First-principles data

| formula | symmetry | system | theory | result |
|---|---|---|---|---|
| monoclinic AgHgVO$_{4}$(10-1) surface | C2, No. 5 | terminated by O over O | DFT (r2SCAN) | surface energy 0.36 J/m2 |
| monoclinic ordered Sc$_{0.25}$Ga$_{0.75}$N | Cm, No. 8 | Ho incorporated on the Sc sublattice, growth conditions giving the lowest defect formation energy | r2SCAN with HSE06 band edges | formation energy with Fermi level in mid gap 0.53 eV |